Computed values

At the MS-B86bl level, orthorhombic Si2Ge3C (space group Imm2, #44) (P = 10 GPa) (remark: doubtful: the cell isn't fully relaxed) shows a DOS within ~0.2 eV of EF of 0.030 states/eV per atom.
According to rev-vdW-DF2, MgTaRh2 (space group I4/mmm) has a DOS within ~0.2 eV of EF of 0.381 states/eV per atom and a Fermi-surface average of vF of 5.224 10⁵ m/s.
At the DFT-PBEsol level, monoclinic Cu2HgSnSTe3 (space group Cm, #8) (P = 4.5 GPa) shows a DOS within ~0.2 eV of EF of 0.063 states/eV per atom.
At the DFT (r2SCAN) level, orthorhombic VH (space group Cccm, #66) (at the lattice parameters of TaH) shows a DOS within ~0.2 eV of EF of 0.412 states/eV per atom and a Fermi-surface average of vF of 3.458 10⁵ m/s.
According to DFT-PBEsol, β-MnB has a DOS within ~0.2 eV of EF of 0.608 states/eV per atom, a DOS spin polarization near EF of 31.99 % and a maximum local spin moment of 1.762 Bohr magnetons.
At the WC level, tetragonal SrPdIrGe2 (space group I-4m2, #119) shows a DOS within ~0.2 eV of EF of 0.585 states/eV per atom.
At the hybrid DFT (HSE06) level, W2TaVC2 (space group Cm) shows a DOS within ~0.2 eV of EF of 0.409 states/eV per atom.
At the HSEsol level, monoclinic Sn4PbGeSi2 (space group Cm, #8) (+1.5% (001) biaxial strain) shows a DOS within ~0.2 eV of EF of 0.041 states/eV per atom, an elastic strain energy of 3.788 meV per atom and an average in-plane stress (tensile positive) of 1.386 GPa.
According to DFT-PBEsol, antiperovskite La3InO (uniaxial strain ε = +1.5% along [110]) has a DOS within ~0.2 eV of EF of 0.624 states/eV per atom, an elastic strain energy of 1.759 meV per atom and a uniaxial tensile stress (negative in compression) of 1.449 GPa.
According to HSE03, orthorhombic Ag4Zn2Al (space group Cmmm, #65) (remark: doubtful) has a DOS within ~0.2 eV of EF of 0.260 states/eV per atom.
At the hybrid DFT (HSE06) level, hexagonal LaCu2Sn3 (space group P6/mmm, #191) (at the lattice parameters of LaCu2Ga3) shows a DOS within ~0.2 eV of EF of 0.196 states/eV per atom.
At the TM level, AlTe (space group Fm-3m) shows a DOS within ~0.2 eV of EF of 0.446 states/eV per atom and a Fermi-surface average of vF of 9.703 10⁵ m/s.